HSE06 predicts that Na3Li5S4 (Pm) (remark: doubtful: the cell and its end members may not have kept one structure) has an energy of mixing from Li2S and Na2S in the Pnma structure of 28.05 meV/atom.